DFT results

* amorphous oxide of In and Zn in the atomic ratio 1:3, O atom (neighbours Zn at 1.93 Å (which has 4 O), Zn at 1.94 Å (4 O), Zn at 1.97 Å (4 O), Zn at 1.97 Å (4 O); 2.82 Å from the defect) at an O vacancy (charge 0; the missing O was bonded to 1 In and 3 Zn; nearest metals Zn at 1.7 Å, In at 1.9 Å, Zn at 2.1 Å, Zn at 2.4 Å and Zn at 3.2 Å): HSE06 ΔSCF on r2SCAN geometries (remark: not checked against measurements; a learned potential made the glass; it may ionize in a larger cell) ΔE$_B$(O 1s) with respect to the pristine-film O average 0.04 eV
* amorphous mixed oxide of indium, gallium and zinc in the atomic proportions 3:1:1, O atom (of a hydroxyl; neighbours In at 2.18 Å (which has 6 O), In at 2.30 Å (6 O), In at 2.42 Å (5 O); H at 0.972 Å; 0.97 Å from the defect) at interstitial H (charge -1; as a hydroxyl; nearest metals In at 2.7 Å, In at 2.8 Å, In at 2.9 Å, In at 3.0 Å and Zn at 3.1 Å): LAK ΔSCF on r2SCAN geometries (remark: a learned potential made the glass; metals trap two of the electrons, and in HSE06 such forms are almost never as stable as charge +1; includes a lasting rearrangement of the glass; without the cell's charged background, about 0.2 eV higher per unit of positive charge) ΔE$_B$(O 1s) with respect to the pristine-film O average 0.98 eV
* amorphous InGaZnO$_4$ quenched at 270 K/ps, O atom (neighbours Zn at 1.93 Å (which has 4 O), Zn at 2.04 Å (4 O), Zn at 2.10 Å (3 O), In at 2.14 Å (5 O); 2.95 Å from the defect) at an O vacancy holding two H (charge 0; as two H on metals; the missing O was bonded to 3 Zn; nearest metals Zn at 1.6 Å, Zn at 2.1 Å, Zn at 2.3 Å, Zn at 3.1 Å and In at 3.7 Å): HSE06 ΔSCF on r2SCAN geometries (remark: not checked against measurements; a learned potential made the glass) ΔE$_B$(O 1s) with respect to the pristine-film O average 0.55 eV
* bare NiAl(110), O atom (in CO; bonded to C) of reacted CO2 (split into O (on Al and Ni) and CO (on Ni)), coverage 1.08 per nm²: PBEsol ΔSCF on r2SCAN+rVV10 geometries (remark: not checked against measurements; other products may be lower) ΔBE(O 1s) vs. O bonded to C in CO$_2$(g) (adsorbate-free surface work function Φ added) -4.13 eV
* amorphous Al2O3 on amorphous In3GaZn2O8, O atom (bonded to 1 H at 1.01 Å, 1 Zn at 2.02 Å and 2 In at 2.12 to 2.41 Å; bonded to the added H; 6.6 Å into the amorphous In3GaZn2O8 from the interface) at Sn on In's site with added H (charge +2; 7.1 Å into the amorphous In3GaZn2O8 from the interface) in a stack: HSE06 ΔSCF (remark: atoms' shifts narrowly missed their lab check; one small model of the interface) O 1s CLS vs. mean BE inside defect-free a-In$_3$GaZn$_2$O$_8$ 1.99 eV
* HfSiO4 in I41/amd, vacancy of Hf next to a vacancy of O, charge -2, atom: O with 2 Si at 1.65 to 1.76 Å and 1 Hf at 2.31 Å, 4.2 Å from the defect: r2SCAN ΔSCF (remark: such values missed their lab check) change in oxygen 1s binding energy from its perfect-crystal value 0.97 eV, initial-state component of the oxygen 1s XPS chemical shift, referenced to the defect-free host 0.77 eV, screening contribution to the O 1s binding-energy shift with respect to the pristine crystal 0.20 eV
* amorphous In-Ga-Zn oxide (In:Ga:Zn = 5:1:3), O atom (of a hydroxyl; neighbours Zn at 2.04 Å (which has 5 O), In at 2.13 Å (6 O), In at 2.47 Å (4 O); H at 0.985 Å; 0.98 Å from the defect) at interstitial H (charge -1; as a hydroxyl; nearest metals Zn at 2.4 Å, In at 2.5 Å, In at 2.6 Å, In at 2.9 Å and In at 3.1 Å): LAK ΔSCF on r2SCAN geometries (remark: a learned potential made the glass; it may ionize in a larger cell; metals trap two of the electrons, and in HSE06 such forms are almost never as stable as charge +1; includes a lasting rearrangement of the glass; without the cell's charged background, about 0.2 eV higher per unit of positive charge) ΔE$_B$(O 1s) with respect to the pristine-film O average 1.28 eV
* SiO$_2$-on-silicon system with (111) substrate orientation, O atom (bonded to 2 Si at 1.60 Å with an angle of 134°; 3.0 Å from the defect's centre; 5.2 Å into the amorphous SiO2 from the interface) at interstitial H (charge -1; 6.0 Å into the amorphous SiO2 from the interface) in a stack: PBEsol ΔSCF on HSE06 geometries (remark: atoms' shifts narrowly missed their lab check; one small model of the interface) O 1s binding energy shift with respect to the same atom without the defect -0.68 eV, O 1s initial-state shift referenced to the same atom without the defect -0.66 eV, final-state relaxation contribution to the O 1s BE shift vs. the same atom with no defect -0.02 eV
* OH-terminated α-cristobalite SiO$_2$(101) bearing 4.9 single Si–OH groups per square nanometer, O atom (in a molecule with no bond to the surface; bonded to H and C; accepting an H bond from O, donating an H bond to O) of intact adsorbed 2,2,6,6-tetramethyl-3,5-heptanedione (enol), adsorbate coverage of 0.61 per nm²: PBEsol ΔSCF on r2SCAN+rVV10 geometries (remark: not checked against measurements) core-level O 1s binding-energy shift (relative to O bonded to H and C in gaseous Hthd) 0.70 eV
* amorphous oxide of In and Zn in the atomic ratio 1:2, O atom (of a hydroxyl; neighbours Zn at 1.95 Å (which has 4 O), Zn at 1.99 Å (4 O), Zn at 2.04 Å (4 O); H at 1.030 Å; 1.03 Å from the defect) at interstitial H (charge +1; as a hydroxyl; nearest metals Zn at 2.4 Å, Zn at 2.6 Å, Zn at 2.6 Å, Zn at 2.6 Å and Zn at 2.7 Å): LAK ΔSCF on r2SCAN geometries (remark: a learned potential made the glass; the structure isn't a minimum in HSE06; without the cell's charged background, about 0.2 eV higher per unit of positive charge) ΔE$_B$(O 1s) with respect to the pristine-film O average 1.46 eV
* amorphous Al2O3 on amorphous SiO2, O atom (bonded to 3 Al at 1.78 to 1.94 Å; 3.5 Å from the defect's centre; 3.7 Å into the amorphous Al2O3 from the interface) at an O vacancy (charge 0; 4.4 Å into the amorphous Al2O3 from the interface) in a stack: PBEsol ΔSCF on HSE06 geometries (remark: atoms' shifts narrowly missed their lab check; one small model of the interface; includes a wider rearrangement of the stack; atoms move off their sites) O 1s CLS vs. mean BE inside defect-free a-Al$_2$O$_3$ 0.20 eV, initial-state O 1s CLS vs. the mean line of the defect-free a-Al$_2$O$_3$ interior 0.30 eV, final-state contribution to the O 1s core-level shift relative to the mean line inside defect-free amorphous Al$_2$O$_3$ -0.10 eV
* amorphous mixed oxide of indium, gallium and zinc in the atomic proportions 1:1:2, O atom (neighbours Ga at 1.92 Å (which has 4 O), Zn at 1.97 Å (4 O), Zn at 1.99 Å (4 O), Zn at 2.05 Å (4 O); 2.48 Å from the defect) at an O vacancy (charge +2; the missing O was bonded to 1 In and 3 Zn; nearest metals Zn at 2.0 Å, Zn at 2.0 Å, Zn at 2.3 Å, In at 2.4 Å and In at 3.3 Å): HSE06 ΔSCF on r2SCAN geometries (remark: not checked against measurements; a learned potential made the glass; includes a lasting rearrangement of the glass; without the cell's charged background, about 0.2 eV higher per unit of positive charge) ΔE$_B$(O 1s) with respect to the pristine-film O average 0.89 eV
* amorphous mixed oxide of indium, gallium and zinc in the atomic proportions 5:1:6, O atom (neighbours Zn at 1.91 Å (which has 4 O), In at 2.15 Å (5 O), In at 2.35 Å (6 O), In at 2.43 Å (6 O); 2.79 Å from the defect) at an O vacancy (charge +2; the missing O was bonded to 2 In and 2 Zn; nearest metals Zn at 1.9 Å, In at 2.2 Å, In at 2.3 Å, Zn at 2.6 Å and Ga at 3.2 Å): LAK ΔSCF on r2SCAN geometries (remark: not checked against measurements; a learned potential made the glass; without the cell's charged background, about 0.2 eV higher per unit of positive charge) ΔE$_B$(O 1s) with respect to the pristine-film O average -0.28 eV
* amorphous oxide of In and Ga in the atomic ratio 2:1, O atom (of those within 4 Å) whose 1s level changes most at an O vacancy holding one H (charge +1): HSE06 ΔSCF on r2SCAN geometries (remark: not checked against measurements; a learned potential made the glass; without the cell's charged background, about 0.2 eV higher per unit of positive charge; some sites include a lasting rearrangement of the glass) O 1s XPS binding-energy shift from the element's mean in the defect-free film (5-site average) 0.09 eV, minimum ΔE$_B$(O 1s) over 5 sites, referenced to the mean for O in the defect-free film -0.63 eV, E$_b$(O 1s, highest of 5 sites) − E$_b$(O 1s, defect-free film mean) 0.50 eV
* clean (110)-oriented RuAl surface, O atom (in CO; bonded to C) of reacted tricarbonyl(2,3-dimethylbutadiene)ruthenium (split into C8H10O2Ru (on Al and Ru) and CO (on Ru)), adsorbate coverage of 1.00 per nm²: r2SCAN ΔSCF on r2SCAN+rVV10 geometries (remark: not checked against measurements; other products may be lower) O 1s binding energy plus the adsorbate-free surface's work function, minus the 1s binding energy of O bonded to C in gas-phase Ru(dmbd)(CO)$_3$ -3.71 eV, initial-state part of the O 1s shift (relative to O bonded to C in gaseous Ru(dmbd)(CO)3, after adding the adsorbate-free surface's work function) -0.69 eV, final-state (screening) part of the O 1s shift (relative to O bonded to C in gaseous Ru(dmbd)(CO)3, after adding the adsorbate-free surface's work function) -3.02 eV
* amorphous mixed oxide of indium, gallium and zinc in the atomic proportions 3:2:1, hydroxyl's O at interstitial H (charge +1): HSE06 ΔSCF on r2SCAN geometries (remark: a learned potential made the glass; without the cell's charged background, about 0.2 eV higher per unit of positive charge; some sites include a lasting rearrangement of the glass) O 1s XPS binding-energy shift from the element's mean in the defect-free film (8-site average) 1.39 eV, minimum ΔE$_B$(O 1s) over 8 sites, referenced to the mean for O in the defect-free film 1.13 eV, E$_b$(O 1s, highest of 8 sites) − E$_b$(O 1s, defect-free film mean) 1.98 eV